First-principles data

Within r2SCAN+rVV10, PtRb2TeS (Imm2) is found to have an average Bader volume per Rb atom of 27.8 Å3, an average Bader volume per Pt atom of 26.6 Å3, an average Bader volume per Te atom of 38.8 Å3 and an average Bader volume per S atom of 29.4 Å3.

Within DFT-r2SCAN, AlFe8Ta2Ti (P3m1) is found to have a ΔE_f of -0.14 eV per atom.